CrWO4 (space group I41md) by r2SCAN+U → total magnetic moment per atom 0.7 μB/atom